DFT results

NbN/(AlN)_8/GaN stack at −1.9% strain with In in atomic layer 3 of the channel
functional: PBEsol
remark: planes in order from the GaN
sheet density: 21.6 10¹²/cm²
average barrier height: 1.74 eV
smallest out-of-plane buckling of a nitride atomic layer: 0.59 Å
2DEG depth: 5.71 Å
sub-band separation: 1.14 eV

TiC/(AlN)_14/GaN stack (ε = −2%, In in channel plane 3)
functional: LDA
remark: planes in order from the GaN
sheet density: 21.2 10¹²/cm²
average barrier height: 2.45 eV
smallest out-of-plane buckling of a nitride atomic layer: 0.58 Å
2DEG depth: 5.59 Å
sub-band separation: 1.17 eV

AlN/GaN heterojunction at +0% strain with TiN as the gate, a 7 ML barrier and In in atomic plane 2 of the channel
functional: PBE
remark: planes in order from the GaN
sheet density: 11.7 10¹²/cm²
average barrier height: 1.80 eV
smallest out-of-plane buckling of a nitride atomic layer: 0.58 Å
2DEG depth: 3.90 Å

NbC/(AlN)_11/GaN structure at ε = −0.2% with In in atomic plane 2 of the channel
functional: PBEsol
remark: planes in order from the GaN
sheet density: 18.9 10¹²/cm²
average barrier height: 1.99 eV
smallest out-of-plane buckling of a nitride atomic layer: 0.57 Å
2DEG depth: 3.63 Å
sub-band separation: 0.848 eV

HfN/(AlN)_14/GaN stack (ε = −1%, In in channel plane 4)
functional: LDA
remark: planes in order from the GaN
sheet density: 46.8 10¹²/cm²
average barrier height: 1.35 eV
smallest out-of-plane buckling of a nitride atomic layer: 0.55 Å
2DEG depth: 7.30 Å

TaC on nitride planes Al·Al·Al·Al·Al·Al·Al·Al·Al·Al on GaN at −2% strain, In in channel plane 2
functional: PBE
remark: planes in order from the GaN
sheet density: 16.6 10¹²/cm²
average barrier height: 2.11 eV
smallest out-of-plane buckling of a nitride atomic layer: 0.61 Å
2DEG depth: 3.81 Å
sub-band separation: 0.997 eV

MoN/AlN/GaN stack at −2% strain with a 10-ML-thick barrier and In in monolayer 2 of the channel
functional: LDA
remark: planes in order from the GaN
sheet density: 30.8 10¹²/cm²
average barrier height: 1.81 eV
smallest out-of-plane buckling of a nitride atomic layer: 0.57 Å
2DEG depth: 3.43 Å
sub-band separation: 1.08 eV